{"compound": "LiZr2N3", "space_group": "P-3m1", "method": "DFT (r2SCAN)", "remark": "doubtful", "directional harmonic mean hole mass ⟨1/m_h*⟩⁻¹ [m₀]": 0.807}
{"compound": "Sc2AsPO8", "space_group": "Amm2", "method": "GAM", "remark": "doubtful", "directional harmonic mean hole mass ⟨1/m_h*⟩⁻¹ [m₀]": 1.911}
{"compound": "AgGaSe2", "space_group": "Pna21", "method": "hybrid DFT (HSE06)", "directional harmonic mean hole mass ⟨1/m_h*⟩⁻¹ [m₀]": 0.323}
{"compound": "Mg2Zn4In3GaO12", "space_group": "Pm", "method": "DFT-PBEsol", "directional harmonic mean hole mass ⟨1/m_h*⟩⁻¹ [m₀]": 0.796, "mixing energy relative to MgZn2In2O6 and MgZn2Ga2O6 in the R3m structure [meV/atom]": 47.33}